{"compound": "Hf1 La1 N2(101̄4)", "space_group": "R3̄m", "method": "RPBE", "DFT-RPBE adsorption energy E_ads of C [eV]": 2.86}
{"compound": "Co2 Ge1 Zn1(110)", "space_group": "Fm3̄m", "method": "RPBE", "DFT-RPBE adsorption energy E_ads of C [eV]": 2.17, "ΔE_ads(CH₃) at the RPBE level [eV]": 0.98, "E_ads(C) − E_ads(CH₃) (RPBE) [eV]": 1.19}
{"compound": "MnP-type MoAs(101)", "space_group": "Pnma", "method": "RPBE", "DFT-RPBE adsorption energy E_ads of C [eV]": 2.62, "DFT-RPBE adsorption energy E_ads of O [eV]": -0.36, "DFT-RPBE ΔΔE_ads(C − O) [eV]": 2.98}
{"compound": "Pd2In3Sn", "space_group": "Pn-3m", "system": "(111) surface", "method": "RPBE", "remark": "relaxed again to a volume 8% larger than its try's", "DFT-RPBE adsorption energy E_ads of C [eV]": 4.57, "ΔE_ads(CH₃) at the RPBE level [eV]": 0.92, "E_ads(C) − E_ads(CH₃) (RPBE) [eV]": 3.65}